First-principles data

Formula	System	Functional	ECN(Er)	Average length of bonds to Er [Å]	ECN(Hf)	Average length of bonds to Hf [Å]	ECN(O)	Average length of bonds to O [Å]
antipolar orthorhombic (Pbca) HfO2 with Er on 6.25% of the cation sites and compensating vacancies on 1.56% of the O sites	clamped to the polar phase's (001) plane at +2% biaxial strain, in its own lowest orientation, one quasi-random Hf30Er2O63 cell	r2SCAN+rVV10	6.9	2.293	6.6	2.140	3.4	2.144